Simulation summary

crystal & symmetry & method & volume [Å³/atom] \\
\hline
CuGaSi$_2$ & Cmmm & r2SCAN meta-GGA & 16.9 \\
NaCaYTe3 & P3m1 & r2SCAN meta-GGA & 32.5 \\
MgMn$_4$Ge$_3$ & P4/nmm & r2SCAN meta-GGA & 16.6 \\
Ni2Pd4CuAu & P4/mmm & r2SCAN meta-GGA & 13.9 \\
CaGePN$_3$ & Pna2$_1$ & r2SCAN meta-GGA & 13.0 \\
InZrTaN4 & C2/m & r2SCAN meta-GGA & 13.2 \\
Co$_4$Rh$_5$Pt & C222$_1$ & r2SCAN meta-GGA & 13.0 \\
Sc$_2$CBr$_2$ & P$\bar{3}$m1 & r2SCAN meta-GGA & 20.7 \\
CoAu$_2$Mo$_2$Te$_5$ & P2$_1$/m & r2SCAN+rVV10 & 23.1 \\
ordered Ba$_{0.4}$Ca$_{0.6}$O & C2/m & r2SCAN meta-GGA & 16.8 \\
PbAuInO$_5$ & P$\bar{4}$c2 & r2SCAN+rVV10 & 12.1 \\
Ba$_6$AuScHf$_4$O$_{18}$ & Immm & r2SCAN meta-GGA & 14.3 \\